Within r²SCAN, SiC (space group P63mc) (4H polytype, in tension along [10-11], other stresses relaxed) (remark: on a k-mesh that may miss the band edges) is found to have a calculated band gap (at 12.5% tensile strain) of 1.24 eV, a calculated band gap (at 15% tensile strain) of 0.95 eV, a calculated band gap (at 17.5% tensile strain) of 0.70 eV, a calculated band gap (at 19.1% tensile strain) of 0.61 eV and a calculated band gap (at 20% tensile strain) of 0.56 eV.
Within HSE06 on r2SCAN geometries, ordered Mn-for-Al substitution (1 per 8 Al sites) in aluminum nitride (space group P6_3mc, #186) (wurtzite phase, neutral Al7MnN8 cell with P3m1 symmetry, under uniaxial tensile stress in the [0001] direction) (remark: on a coarse k-mesh that may miss the band edges) is found to have a band gap (from the highest filled to the lowest empty level, so zero if the guest adds carriers, at r2SCAN's highest stress) of 0.00 eV.